Simulation summary

rVV10 predicts that monoclinic benzene (C$_{6}$H$_{6}$) (under 1 GPa) (remark: doubtful) has a hole effective mass (harmonic mean over directions) of 2.201 m_0.
r2SCAN predicts that Sr$_{6}$TeS$_{4}$Se (C2/m) (under 2 GPa) has a hole effective mass (harmonic mean over directions) of 0.523 m_0.
r2SCAN+D4 gives C$_{7}$H$_{4}$F$_{2}$Se (P2$_{1}$/m) (under 1 GPa) a hole effective mass (harmonic mean over directions) of 0.690 m_0.
PBEsol gives trigonal Se (P3121) (+3% shear strain between [11-20] and [0001]) a hole effective mass (harmonic mean over directions) of 0.466 m_0. In the lab, unstrained Se (trigonal, P3121) shows a hole mass of 1.4 m_e (density-of-states).
HSE06+D3 predicts that the titanium chloride TiCl$_{2}$ (Fmm2) (ε$_{biax}$ = +1% in the (010) plane) (remark: doubtful) has a hole effective mass (harmonic mean over directions) of 0.647 m_0.
r2SCAN+D3(BJ) gives LaOBr (P4/nmm) a hole effective mass (harmonic mean over directions) of 0.768 m_0.
TASK predicts that SnFBr (C2/m) has a hole effective mass (harmonic mean over directions) of 0.766 m_0.
r2SCAN predicts that the scandium cesium molybdenum oxide ScCsMo$_{2}$O$_{8}$ (P$\bar{3}$m1) (remark: doubtful) has a hole effective mass (harmonic mean over directions) of 3.522 m_0.
r2SCAN+rVV10 predicts that ordered Mo$_{0.75}$W$_{0.25}$Te$_{2}$ (Imm2) (-2.4% axial strain along [100] at fixed cross-section) has a hole effective mass (harmonic mean over directions) of 0.644 m_0 and a uniaxial normal stress (compression negative) of -3.466 GPa.
HISS gives C$_{10}$H$_{12}$N$_{2}$O$_{8}$S$_{2}$ (P$\bar{1}$) (remark: doubtful) a hole effective mass (harmonic mean over directions) of 5.940 m_0.
MS-PBEl gives the barium strontium zinc telluride BaSr$_{2}$ZnTe$_{4}$ (P2/m) (remark: doubtful) a hole effective mass (harmonic mean over directions) of 0.377 m_0.
LDA gives CCl$_{3}$F$_{3}$Si (C2/m) (under 1 GPa) a hole effective mass (harmonic mean over directions) of 1.937 m_0.
PBEsol gives ordered Rb$_{0.25}$Li$_{0.75}$InH (Pm) (remark: doubtful: the gap is so narrow that the bands may be inverted) a hole effective mass (harmonic mean over directions) of 0.075 m_0.
PBEsol predicts that Cs2Li4Ac2BiSb3 (Cm) has a hole effective mass (harmonic mean over directions) of 0.254 m_0.
r2SCAN+rVV10 predicts that PdPbBr6 (R-3m) has a hole effective mass (harmonic mean over directions) of 0.404 m_0.
r2SCAN+D4 predicts that C8H18As2O4 (C2/m) (remark: doubtful) has a hole effective mass (harmonic mean over directions) of 4.224 m_0.
r2SCAN predicts that the indium gallium aluminum nitride InGa$_{3}$Al$_{2}$N$_{6}$ (R3) (-3% biaxial strain parallel to (11$\bar{2}$0), zero out-of-plane strain) has a hole effective mass (harmonic mean over directions) of 0.653 m_0, a strain energy per atom of 32.11 meV atom⁻¹ and an average in-plane stress (σ$_{xx}$ + σ$_{yy}$)/2 (tensile > 0) of -15.19 GPa.
rVV10 predicts that S$_{2}$As$_{2}$O$_{9}$ (P2$_{1}$/c) (under 1 GPa) (remark: doubtful) has a hole effective mass (harmonic mean over directions) of 2.211 m_0.
PBEsol predicts that Ba$_{4}$HfSn$_{2}$RuO$_{12}$ (R$\bar{3}$m) has a hole effective mass (harmonic mean over directions) of 3.463 m_0 and a max. atomic spin moment m$_{s}$ of 1.370 μ_B.
BEEF-vdW gives double perovskite Sr$_{2}$AlNbO$_{6}$ (ε$_{biax}$ = +2.25% in the (111) plane) (remark: doubtful: the result may have an error that comes from the set-up or the analysis) a hole effective mass (harmonic mean over directions) of 1.287 m_0.
HLE17 predicts that ordered NbReS$_{3.5}$Te$_{0.5}$ (Pm) (ε_[010] = +1.5%, uniaxial) (remark: doubtful: the gap is so narrow that the bands may be inverted) has a hole effective mass (harmonic mean over directions) of 1.907 m_0.
r2SCAN predicts that the lanthanum iron aluminum oxide La$_{2}$FeAlO$_{6}$ (C2/m) (+3% biaxial strain parallel to (001), zero out-of-plane strain) (remark: doubtful) has a hole effective mass (harmonic mean over directions) of 1.813 m_0.
PBEsol predicts that ordered Sc$_{0.4}$In$_{0.4}$Ga$_{0.2}$N (R3m) has a hole effective mass (harmonic mean over directions) of 0.441 m_0.
r2SCAN+D3(BJ) gives ordered SnS$_{1.5}$Se$_{0.5}$ (P3m1) a hole effective mass (harmonic mean over directions) of 0.515 m_0.
r2SCAN predicts that Rb2SrF2I2 (I4/mmm) has a hole effective mass (harmonic mean over directions) of 1.157 m_0, a Voigt–Reuss–Hill shear modulus of 12.67 GPa, a polycrystalline Young's modulus (Hill) of 31.28 GPa, a single-crystal elastic constant C11 of 51.90 GPa and a single-crystal elastic constant C12 of 21.49 GPa.
PBEsol predicts that Hf$_{2}$ZrSiO$_{8}$ (Pm) (remark: doubtful) has a hole effective mass (harmonic mean over directions) of 2.935 m_0.
LDA gives ordered Zr$_{0.5}$Ti$_{0.5}$O$_{2}$ (Pmmm) (ε_[010] = -1.2%, uniaxial) a hole effective mass (harmonic mean over directions) of 2.095 m_0.
r2SCAN gives KCdFBrCl (Cm) (remark: doubtful) a hole effective mass (harmonic mean over directions) of 3.572 m_0.
r2SCAN predicts that monoclinic Cu2GeS3 (Cc) (-3% biaxial strain in the (100) plane, other dimensions held) has a hole effective mass (harmonic mean over directions) of 0.366 m_0 and an average in-plane stress (σ$_{xx}$ + σ$_{yy}$)/2 (tensile > 0) of -6.806 GPa.
rSCAN gives the cadmium lead selenide CdPb$_{4}$Se$_{5}$ (I4/mmm) a hole effective mass (harmonic mean over directions) of 0.242 m_0.
PBEsol gives ScSiNO2 (Imma) a hole effective mass (harmonic mean over directions) of 0.567 m_0.
TASK gives PbGeTeO$_{6}$ (P312) a hole effective mass (harmonic mean over directions) of 0.685 m_0.